Calculated properties

When PH₃ on Ge(100)-(2×1) where every dimer carries one SH on one atom and one H on the other, the SH always on the same side of the row (0.78 intact molecules per nm²) is calculated with r2SCAN+rVV10, the shortest non-bonded adsorbate P to surface Ge distance is 3.70 angstrom and the largest change in P–H bond distance upon adsorption is -0.001 angstrom.